Computed values

MoRuHg in I4mm was studied in DFT (PBEsol) (remark: without LO-TO splitting), where its top optical phonon equals 248 cm⁻¹.

Within SevenNet-0 (machine-learned potential), ordered Ba0.25Sr0.75O in Pm-3m (+2% biaxial strain in the (001) plane) (remark: without LO-TO splitting) is found to have a top optical phonon of 292 cm⁻¹.

Within HSE06 hybrid DFT, MgZnAl in F-43m (remark: without LO-TO splitting) is found to have a top optical phonon of 237 cm⁻¹.

Within r2SCAN meta-GGA, Pb3ZnSTe3 in R3m (remark: without LO-TO splitting) is found to have a top optical phonon of 308 cm⁻¹.

V3Mo3Al2C4 in P-3m1 was studied in DFT (PBEsol) (remark: without LO-TO splitting), where its top optical phonon equals 709 cm⁻¹.

TaWSe3Te in P3m1 was studied in rev-vdW-DF2 (remark: without LO-TO splitting), where its top optical phonon equals 283 cm⁻¹.

In2Ga5Sb7 in R3m was studied in MACE-MPA-0 (machine-learned potential) (remark: without LO-TO splitting), where its top optical phonon equals 196 cm⁻¹.

VFe4AlSi2 in R-3m was studied in DFT (PBEsol) (remark: without LO-TO splitting), where its top optical phonon equals 391 cm⁻¹.